Within PBEsol+DMFT, FeO8Sn2Ta (Immm, orthorhombic) (remark: not the ground state) is found to have a largest lasting moment of a d shell in the paramagnet of 4.723 μB and a largest instantaneous moment of a d shell of 4.749 μB.